Computed values

## InSb2S4Cl (C2/m)
r2SCAN + spin-orbit coupling results
intrinsic Seebeck coefficient at 900 K: -596 μV/K

## 3R-calcium digermanide (R-3m, No. 166)
r2SCAN + spin-orbit coupling results
remark: The undoped crystal's own electrons and holes change the coefficient by 10 μV/K or more up to 10²⁰ per cm³ at 300 K, up to 10²⁰ at 600 K and up to 10²⁰ at 900 K, and the second set's often at heavier doping and lower temperature too. Those values, of which some even have their sign reversed, hang on the overlap, and on giving electrons and holes the same relaxation time. r2SCAN can close a real gap
S_a (undoped, 300 K): -33 μV/K
S_a (undoped, 600 K): -58 μV/K
S_a (undoped, 900 K): -77 μV/K
undoped c-axis Seebeck coefficient at room temperature: -16 μV/K
undoped c-axis Seebeck coefficient at 600 K: -24 μV/K
undoped c-axis Seebeck coefficient at 900 K: -24 μV/K

## AgScSnS4 (Imma)
HSE06 + spin-orbit coupling results
intrinsic Seebeck coefficient at 600 K: -403 μV/K
intrinsic Seebeck coefficient at 900 K: -275 μV/K

## Ba2ZnSb2 (Ibam)
HSE06 + spin-orbit coupling results
undoped c-axis Seebeck coefficient at room temperature: 354 μV/K
undoped c-axis Seebeck coefficient at 600 K: 261 μV/K
undoped c-axis Seebeck coefficient at 900 K: 185 μV/K